formula; symmetry; case; method; result
ZrVS₄; No. 187; -0.5% biaxial strain parallel to (0001); PBE+D3(BJ); "a-axis lattice constant 3.340 angstrom; c-axis length 11.73 angstrom; calculated density 3.962 g/cm^3; average distance from each atom to its closest neighbor 2.462 angstrom; shortest Zr nearest-neighbour distance 2.524 angstrom; maximum first-shell Zr–neighbour separation r_max 2.524 angstrom"
Ba₃SrZr₂O₈; No. 38; +1.5% [001] uniaxial strain; DFT (PBEsol); "energy relative to the unstrained structure 1.798 meV atom⁻¹; stress along the uniaxial loading direction (positive for tension) 2.478 GPa"
Ni₇Ge₂Si₂; No. 156; under 2 GPa; AM05; N(E) within ~0.4 eV of EF 0.511 states/eV per atom
PbZrO₃ (lead zirconium oxide); No. 38; under uniaxial strain of -2.4% in the [100] direction, other dimensions fixed; r2SCAN meta-GGA; hole eff. mass (directional harmonic avg.) 0.578 m₀
HfGeTi₂O₈; No. 3; -; DFT (PBEsol); εs 23.6
CrFeCu₄Ge₂; No. 166; -; DFT (PBEsol); heat of formation 0.20 eV/atom
In3Al2BN6; P3m1; -; r2SCAN meta-GGA; hole eff. mass (directional harmonic avg.) 0.463 m₀
NbVO₄; No. 109; keeping the TiVO₄ lattice; r2SCAN meta-GGA; "N(E) within ~0.4 eV of EF 0.251 states/eV per atom; spin polarization near the Fermi level 90.30 %; largest on-site spin moment 1.666 μB"